- InScY₂N₄ in #65, -3% axial strain in the [010] direction: r2SCAN cell volume per atom 13 Å^3/atom
- CdMg₂O₃ in #71: HSE06 calculated electronic band gap 3.3 eV
- Cd₃MgS₂Te₂ in #8: optB88-vdW calculated electronic band gap 0.8 eV
- K₂GeMoN₄ in #82: r2SCAN frequency of the lowest Γ-point optical mode (negative values denote imaginary frequencies) 85.01 cm^-1
- Li2InGaSeTe3 in P1, at 6 GPa: PET-OMat-S (machine-learned potential) frequency of the lowest Γ-point optical mode (negative values denote imaginary frequencies) 32.46 cm^-1
- Ni₃Ti₂ZrSi₃ in #156, under biaxial strain of +3% in the (0001) plane: PBEsol (remark: without LO-TO splitting) highest phonon wavenumber at q = 0 (without LO–TO splitting) 358 cm^-1
- Zr₂CB in #51: PBEsol bulk modulus B 198 GPa
- V₂N in #58: HSEsol frequency of the lowest Γ-point optical mode (negative values denote imaginary frequencies) 216.0 cm^-1
- ZnBeGe₂N₄ in #82: PBEsol cell volume per atom 10 Å^3/atom
- Co2N in Pnnm, +1.8% shear strain between [001] and [100]: HSE06 (remark: without LO-TO splitting) highest phonon wavenumber at q = 0 (without LO–TO splitting) 647 cm^-1
- Sc₂O in #186, same cell size and shape as Sc₂N: r2SCAN average nearest-neighbor distance ⟨d_NN⟩ 2.244 Å, average O-site bond length (6 nearest neighbors) 2.246 Å
- Mo₃W₂Ta₄ in #164: r2SCAN unit-cell edge length a 4.538 Å, c lattice constant 8.376 Å, ρ_calc 15.33 g/cm3, average nearest-neighbor distance ⟨d_NN⟩ 2.735 Å